DFT results

Compound, Space group, Case, Functional, Result
orthorhombic AlGa2Sb3, Pmm2, "tin replacing gallium (site 2 of 3), 1 in 8", r2SCAN, "unit-cell parameter a 4.376 Å; b 13.27 Å; cell parameter along the c axis 6.189 Å; doped-site bond distance d_avg, averaged over the 4 nearest neighbours 2.850 Å; volumetric strain based on volume per atom 3.140 %"
FrHO, Cmc21, "S substituting for O, 12.5% S", HSE06, unit-cell parameter a 4.614 Å; b 12.11 Å; cell parameter along the c axis 4.778 Å; average distance from the impurity site to its closest neighbour 2.192 Å; volumetric strain based on volume per atom 5.876 %